Simulation summary

Co<sub>2</sub>BaGe<sub>2</sub>(100) surface (I4/mmm) (t<sub>film</sub> = 4.0 Å) was studied in PBEsol, where its workfunction equals 4.5 eV.
CuIr<sub>2</sub>La<sub>2</sub>(100) surface (Immm) (t<sub>film</sub> = 8.6 Å) was studied in r2SCAN, where its workfunction equals 3.0 eV.
The (001) surface of Ba4InO (I41/a) (4.5 Å film) was studied in PBEsol, where its workfunction equals 2.2 eV.
A (110)-oriented film of YMnAu$_{4}$ (about 8 Å thick, with Ag for the outermost Au) was studied in r2SCAN, where its workfunction equals 4.0 eV.
MoTa<sub>4</sub>(001) surface (I4/mmm) (t<sub>film</sub> = 8.2 Å) was studied in HSEsol, where its workfunction equals 4.0 eV.
Within HSE06, AlRuZr(10-10) surface (P-62m) (t<sub>film</sub> = 21.0 Å) is found to have a workfunction of 3.9 eV.
Within PBEsol, AlFe<sub>2</sub>W(110) surface (P4/mmm) (t<sub>film</sub> = 12.1 Å) is found to have a workfunction of 4.8 eV.
Within OFR2, AuPd<sub>2</sub>(001) surface (C2/c) (t<sub>film</sub> = 9.2 Å) is found to have a workfunction of 5.3 eV.